[transition-state theory on r²SCAN+rVV10] non-crystalline Y2Si2O7, reaction Si-O + HF → Si-F + H-O of one molecule with one Si-O bond, at a typical Si–O–Si linkage of 134°, breaking bond 1.64 Å, target Si bonded to 4 O, leaving O to 2 Si (remark: not checked against measurements; a learned potential made the glass; other bonds change too; includes the molecule's move from another atom, where it may react more easily; rough, as the saddle's unstable mode wasn't resolved; leaves out any barrier to the bond's final parting; no tunnelling or back reaction): log10 of the attempt frequency in s⁻¹ at 25 °C, including the zero-point energy factor = 12.9, log10 of the attempt frequency in s⁻¹ at 400 °C, including the zero-point energy factor = 13.0, log10 of the attempt frequency in s⁻¹ at 900 °C, including the zero-point energy factor = 13.1
[transition-state theory on r²SCAN+rVV10] amorphous Si36O75H6 cell representing SiO2 with one OH per six silicon atoms, reaction Si-OH + H2S → Si-SH + H2O of one molecule with one Si-OH bond, reaction at Si in 4-fold O coordination, cleaving a representative 1.61 Å bond to O that links 1 H and 1 Si at an angle of 120° (remark: not checked against measurements; the glass is a bond-switching model; no tunnelling or back reaction): log10 of the attempt frequency in s⁻¹ at 25 °C, including the zero-point energy factor = 13.3, log₁₀ k (k in s⁻¹, from the reactant complex, 400 °C) = -2.4, log10 per-bond rate (s⁻¹, equilibrated with 1 bar of gas, 400 °C) = -6.8, log10 of the attempt frequency in s⁻¹ at 400 °C, including the zero-point energy factor = 12.8, log₁₀ k (k in s⁻¹, from the reactant complex, 900 °C) = 4.0, log10 per-bond rate (s⁻¹, equilibrated with 1 bar of gas, 900 °C) = -1.6
[transition-state theory on r²SCAN+rVV10] organosilicate glass (SiCOH) with CH2 as a quarter of its bridges (modelled as Si32C16O48H32), reaction Si-O + CH3OH → Si-OCH3 + H-O of one molecule with one Si-O bond, at one 1.62 Å bond picked as typical, with the attacked Si bonded to 3 O and 1 C, and the leaving O to 2 Si at an angle of 133° to the bond (remark: not checked against measurements; the glass is a bond-switching model; the highest of 2 saddles; no tunnelling or back reaction): log10 of the attempt frequency in s⁻¹ at 25 °C, including the zero-point energy factor = 11.9, log₁₀ k (k in s⁻¹, from the reactant complex, 400 °C) = -7.9, log10 per-bond rate (s⁻¹, equilibrated with 1 bar of gas, 400 °C) = -10.7, log10 of the attempt frequency in s⁻¹ at 400 °C, including the zero-point energy factor = 11.4, log₁₀ k (k in s⁻¹, from the reactant complex, 900 °C) = 0.2, log10 per-bond rate (s⁻¹, equilibrated with 1 bar of gas, 900 °C) = -4.5
[transition-state theory on r²SCAN+rVV10] non-crystalline In2O3, reaction In-O + H2 → In-H + H-O of one molecule with one In-O bond, one typical site with d(In–O) = 2.23 Å, CN(attacked In) = 6 O, CN(leaving O) = 4 In, ∠In–O–In = 101°, 103° and 114° to this bond (remark: not checked against measurements; a learned potential made the glass; other bonds change too; reducing the cations instead may be far more favourable; rough, as the saddle's unstable mode wasn't resolved; no tunnelling or back reaction): log10 of the attempt frequency in s⁻¹ at 25 °C, including the zero-point energy factor = 12.4, log10 of the attempt frequency in s⁻¹ at 400 °C, including the zero-point energy factor = 12.4, log10 of the attempt frequency in s⁻¹ at 900 °C, including the zero-point energy factor = 12.4
[transition-state theory on r²SCAN+rVV10] non-crystalline GeO2, reaction Ge-O + CH3OH → Ge-OCH3 + H-O of one molecule with one Ge-O bond, at a typical Ge–O–Ge linkage of 126°, breaking bond 1.76 Å, target Ge bonded to 4 O, leaving O to 2 Ge (remark: not checked against measurements; a learned potential made the glass; the attacked bond doesn't fully break; no tunnelling or back reaction): log10 of the attempt frequency in s⁻¹ at 25 °C, including the zero-point energy factor = 15.0, log₁₀ k (k in s⁻¹, from the reactant complex, 400 °C) = 2.4, log10 per-bond rate (s⁻¹, equilibrated with 1 bar of gas, 400 °C) = -2.4, log10 of the attempt frequency in s⁻¹ at 400 °C, including the zero-point energy factor = 13.8, log₁₀ k (k in s⁻¹, from the reactant complex, 900 °C) = 6.9, log10 per-bond rate (s⁻¹, equilibrated with 1 bar of gas, 900 °C) = 0.2
[transition-state theory on r²SCAN+rVV10] borophosphosilicate glass with three B and two P to 14 Si (modelled as Si28B6P4O75), reaction B-O + HBr → B-Br + H-O of one molecule with one B-O bond, at one 1.35 Å bond picked as typical, with the attacked B bonded to 3 O, and the leaving O to 1 B and 1 Si at an angle of 142° to the bond (remark: not checked against measurements; the glass is a bond-switching model; the highest of 2 saddles; no tunnelling or back reaction): log10 of the attempt frequency in s⁻¹ at 25 °C, including the zero-point energy factor = 12.0, log₁₀ k (k in s⁻¹, from the reactant complex, 400 °C) = 0.3, log10 per-bond rate (s⁻¹, equilibrated with 1 bar of gas, 400 °C) = -6.9, log10 of the attempt frequency in s⁻¹ at 400 °C, including the zero-point energy factor = 12.2, log₁₀ k (k in s⁻¹, from the reactant complex, 900 °C) = 5.4, log10 per-bond rate (s⁻¹, equilibrated with 1 bar of gas, 900 °C) = -1.7
[transition-state theory on r²SCAN+rVV10] porous OSG (SiCOH) with CH3/Si = 2/3 (Si27C18O45H54 cell), reaction Si-CH3 + HBr → Si-Br + CH4 of one molecule with one Si-CH3 bond, attack on Si bonded to 3 O and 1 C, cleaving one typical 1.84 Å bond to C that carries 3 H and 1 Si, at 110°, 111° and 111° to that bond (remark: not checked against measurements; the glass is a bond-switching model; no tunnelling or back reaction): log10 of the attempt frequency in s⁻¹ at 900 °C, including the zero-point energy factor = 12.1
[transition-state theory on r²SCAN+rVV10] non-crystalline CaMgSi2O6, reaction Ca-O + H2 → Ca-H + H-O of one molecule with one Ca-O bond, one representative bond (d = 2.33 Å), attacked Ca with 8 O neighbours, leaving O with 1 Si, 1 Mg and 2 Ca neighbours at 84°, 91°, 140° to the bond (remark: not checked against measurements; a learned potential made the glass; other bonds change too; includes the molecule's move from another atom, where it may react more easily; rough, as the saddle's unstable mode wasn't resolved; no tunnelling or back reaction): log10 of the attempt frequency in s⁻¹ at 25 °C, including the zero-point energy factor = 13.2, log10 of the attempt frequency in s⁻¹ at 400 °C, including the zero-point energy factor = 12.9, log10 of the attempt frequency in s⁻¹ at 900 °C, including the zero-point energy factor = 12.6